Calculations on tetragonal Cd2SeTe in P-4m2, no. 115 with CHGNet 0.3.0+D3(BJ) (machine-learned potential) (remark: without LO-TO splitting) yield a maximum zone-center phonon frequency (no LO-TO splitting) of 131 cm^-1.
With PET-OMAD-S (machine-learned potential), we obtain for trigonal Cl6HgRbTl in P312, no. 149 (remark: without LO-TO splitting) a maximum zone-center phonon frequency (no LO-TO splitting) of 240 cm^-1.
With SevenNet-l3i5 (machine-learned potential), we obtain for tetragonal Ca2In9Sc in I4/mmm, no. 139 (remark: without LO-TO splitting) a maximum zone-center phonon frequency (no LO-TO splitting) of 152 cm^-1.
With MACE-MPA-0 (machine-learned potential), we obtain for monoclinic Fe2Ni5Pd4Pt in Pm, no. 6 (remark: without LO-TO splitting) a maximum zone-center phonon frequency (no LO-TO splitting) of 229 cm^-1.